First-principles data

indium zinc oxide (amorphous, 1 In per 2 Zn), Zn atom (bonded to 4 O; 3.13 Å from the defect) at interstitial H (charge -1; as a hydroxyl; nearest metals Zn at 2.3 Å, Zn at 2.6 Å, Zn at 2.6 Å, Zn at 2.6 Å and Zn at 2.7 Å)
functional: r2SCAN
remark: such values missed their lab check; a learned potential made the glass; it may ionize in a larger cell; metals trap two of the electrons, and in HSE06 such forms are almost never as stable as charge +1
quadrupole coupling C_Q of ⁶⁷Zn: 27.2 MHz
field-gradient asymmetry η: 0.47